Calculated properties

| formula | symmetry | system | functional | remark | result |
|---|---|---|---|---|---|
| Nb2C | P-3m1 | -1% biaxial strain in the (11-20) plane | DFT-PBEsol | - | density of states within about 0.2 eV of the Fermi energy 0.501 states/eV per atom; average electron speed at the Fermi level 3.017 10⁵ m/s; energy difference ΔE with respect to the unstrained lattice 4.063 meV/atom; mean in-plane stress (negative in compression) -4.741 GPa |
| YSi$_{3}$ (yttrium silicide) | #221 | - | DFT-HSE06 | - | density of states within about 0.4 eV of the Fermi energy 0.364 states/eV per atom |
| GaBPAs | #160 | biaxial ε$_{∥}$ = +2.4%, (0001) plane | DD-RSH-CAM | - | computed bandgap energy 1.48 eV |
| Mg$_{2}$PbO$_{4}$ (magnesium lead oxide) | #12 | - | DFT-r2SCAN | doubtful | directionally averaged hole effective mass (harmonic mean) 2.264 mₑ |
| C$_{16}$H$_{12}$O$_{2}$ | #14 | - | DFT (LDA) | - | computed min. direct gap 2.043 eV |
| CaV$_{2}$O$_{6}$ (calcium vanadium oxide) | #162 | - | CHGNet 0.3.0 (machine-learned potential) | - | elastic stiffness c44 20.42 GPa; ν (Hill average) 0.388; longitudinal sound velocity v$_{l}$ (polycrystalline) 5.384 km s⁻¹; transverse acoustic velocity v$_{T}$ in polycrystalline form 2.300 km s⁻¹; elastic Debye temperature θ$_{D}$ 335.8 K |
| Mg6MnAs2 | P-62m | - | PET-OMat-S (machine-learned potential) | - | E$_{form}$ -0.16 eV per atom |
| PtS$_{2}$Cl$_{6}$ | #2 | under 1 GPa | rev-vdW-DF2 | - | volume per atom 23.4 Å³/atom |
| Hf-Ta-Mn compound Hf$_{3}$TaMn$_{4}$ | #123 | - | DFT-PBEsol | doubtful | net magnetic moment μ 0.12 μ_B/atom |
| ruthenocene (C$_{10}$H$_{10}$Ru) | - | shear strain of +1.5% between the [100] and [001] directions | optB88-vdW | - | directionally averaged hole effective mass (harmonic mean) 5.126 mₑ |
| Ga$_{2}$Al$_{4}$As$_{5}$P | #156 | - | evGW0@r2SCAN | - | computed min. direct gap 2.188 eV |
| MnP-type ZrTe | #62 | shear strain of +1.5% between the [010] and [001] directions | OFR2 | - | density of states within about 0.2 eV of the Fermi energy 0.407 states/eV per atom; energy difference ΔE with respect to the unstrained lattice 0.837 meV/atom; shear stress 0.739 GPa |
| Mo-Ag compound MoAg | #166 | - | DFT-PBEsol | - | volume per atom 15.8 Å³/atom |
| Mo-Ni-Ga compound MoNi$_{2}$Ga | #123 | - | DFT-HSE06 | doubtful: it includes the strain energy of another functional's geometry | E$_{form}$ -0.15 eV per atom |
| Na$_{2}$CdSiSeS$_{3}$ | #3 | - | DFT-r2SCAN | - | volume per atom 21.7 Å³/atom |
| Zr$_{2}$Ti$_{2}$CN$_{3}$ | #160 | under uniaxial strain of +2.4% in the [0001] direction, other dimensions fixed | DFT (LDA) | - | density of states within about 0.2 eV of the Fermi energy 0.357 states/eV per atom |